First-principles data

Crystal, Symmetry, Case, Theory, Remark, Result
Cs5RbF6, P-3m1, -, PBEsol, -, directionally averaged hole effective mass (harmonic mean) 2.632 m0; G_Hill 11.16 GPa; isotropic Young's modulus in the Voigt–Reuss–Hill (VRH) scheme 29.27 GPa; elastic constant C11 39.80 GPa; elastic constant C12 17.25 GPa
CuGaBr₄, -, "isolated sheet, +1% biaxial strain in its plane", PBEsol, -, E_strain 1.141 meV per atom; mean normal membrane stress (tension positive) 0.492 N/m
Mg7SSe6, Imm2, -, PBE+D3(BJ), -, conduction-band effective mass 0.20 m0
TiSeTe, -, isolated sheet, PBE, doubtful, E_vac − E_VBM 5.3 eV